When the (110) surface of Co3Ga2Al (P4/mmm) (8.0 Å film) is calculated with PET-OMat-S (machine-learned potential), the specific surface energy is 1.58 J/m2. When the (001) face of Cu2In2Sn (C2/c, #15) (film thickness 5.7 Å) is calculated with hybrid DFT (HSE06) (remark: doubtful: it includes the strain energy of another functional's geometry), the specific surface energy is 0.58 J/m2. We ran DFT (PBEsol) on the (001) face of pyrite-type GeN2 (film thickness 11.7 Å) and found that its specific surface energy is 1.82 J/m2. We ran DFT (PBEsol) on the (100) face of ordered Sr0.5Ca0.5CrO4 (I-4m2, #119) (film thickness 11.1 Å) and found that its specific surface energy is 0.28 J/m2.